Simulation summary

When Al7SiP6As2 (space group #44) (two widely spaced dopants) is calculated with PET-OMat-S (machine-learned potential), the energy of the pair relative to the two isolated defects is 0.602 eV. We ran PET-MAD-S 1.6 (machine-learned potential) on Sn2Zn3MgSO7 (space group #1) (two widely spaced dopants) (remark: doubtful: the cells may differ in a second way, such as a distortion that only some of them made, so their differences needn't come from the stated change) and found that its energy of the pair relative to the two isolated defects is -0.427 eV. When Al11NaN12 (space group #1) (middle pair) is calculated with r2SCAN+rVV10 (remark: doubtful: it includes the strain energy of another functional's geometry), the energy of the pair relative to the two isolated defects is -0.317 eV. We ran SOGGA11 on Cd6SnSi5P9As3 (space group P1) (close pair) (remark: doubtful: it includes the strain energy of another functional's geometry) and found that its energy of the pair relative to the two isolated defects is 0.030 eV. When Ir2Fe25 (space group #71) (dopants close together) is calculated with HISS (remark: doubtful: it includes the strain energy of another functional's geometry), the energy of the pair relative to the two isolated defects is 0.106 eV. When In3Ga6As8Te (space group Cm) (middle pair) is calculated with PBEsol (remark: doubtful), the energy of the pair relative to the two isolated defects is 0.260 eV. We ran HSE06 on Cu11LiPt4 (space group #47) (middle pair) (remark: doubtful: it includes the strain energy of another functional's geometry) and found that its energy of the pair relative to the two isolated defects is 0.057 eV. When Mo3ZrS7Cl (space group #1) (dopants close together) is calculated with r2SCAN-L (remark: doubtful: it includes the strain energy of another functional's geometry), the energy of the pair relative to the two isolated defects is 0.376 eV. We ran r2SCAN on Hf14SrSi9 (space group #12) (middle pair) (remark: doubtful) and found that its energy of the pair relative to the two isolated defects is 0.051 eV. When CuMo7N8 (space group Aem2) (middle pair) is calculated with SevenNet-l3i5 (machine-learned potential) (remark: doubtful: the cells may differ in a second way, such as a distortion that only some of them made, so their differences needn't come from the stated change), the energy of the pair relative to the two isolated defects is 0.224 eV. When Ga4B4P5TeSb2 (space group #1) (two widely spaced dopants) is calculated with PBEsol (remark: doubtful: the reference from which the result counts may be unsound), the energy of the pair relative to the two isolated defects is 0.063 eV. We ran PET-OMAD-S (machine-learned potential) on Rh5AlTa2 (space group #42) (dopants close together) and found that its energy of the pair relative to the two isolated defects is 0.604 eV. We ran MACE-MPA-0 (machine-learned potential) on Pd11SiIn4 (space group #5) (two widely spaced dopants) and found that its energy of the pair relative to the two isolated defects is -0.183 eV. We ran r2SCAN+rVV10 on Ca2Au4SO7 (space group P1) (close pair) and found that its energy of the pair relative to the two isolated defects is -0.475 eV. We ran EAM (force field) on Mo4MgAl19 (space group P1) (middle pair) and found that its energy of the pair relative to the two isolated defects is 0.025 eV. We ran HSE06 on AuPd5Mg2Ca4As8 (space group #111) (two widely spaced dopants) (remark: doubtful: it includes the strain energy of another functional's geometry) and found that its energy of the pair relative to the two isolated defects is 0.035 eV. When Mg2CuPt11Ga2 (space group I4mm) (middle pair) is calculated with PET-OMat-S (machine-learned potential), the energy of the pair relative to the two isolated defects is -0.356 eV. When Mo2V9ZrSi4 (space group #1) (two widely spaced dopants) is calculated with HSE12 (remark: doubtful: it includes the strain energy of another functional's geometry), the energy of the pair relative to the two isolated defects is -0.564 eV. We ran r2SCAN on Rh25Zr2 (space group #71) (dopants close together) (remark: doubtful) and found that its energy of the pair relative to the two isolated defects is 0.387 eV. When Fr5RbH2Cl4 (space group P3m1) (far pair) is calculated with r2SCAN, the energy of the pair relative to the two isolated defects is 0.032 eV. We ran HSE06 on Sn2Ge2BSi7 (space group #1) (dopants close together) (remark: doubtful: it includes the strain energy of another functional's geometry) and found that its energy of the pair relative to the two isolated defects is 0.878 eV. When Pb2Y12As7Sb7 (space group #148) (two widely spaced dopants) is calculated with OFR2 (remark: doubtful: it includes the strain energy of another functional's geometry), the energy of the pair relative to the two isolated defects is 0.025 eV. When Nb2Si25C27 (space group #160) (two widely spaced dopants) is calculated with HSE06 (remark: doubtful: it includes the strain energy of another functional's geometry), the energy of the pair relative to the two isolated defects is -0.116 eV. We ran optPBE-vdW on NiAl7Cu4O16 (space group #10) (two widely spaced dopants) (remark: doubtful: it includes the strain energy of another functional's geometry) and found that its energy of the pair relative to the two isolated defects is -0.095 eV.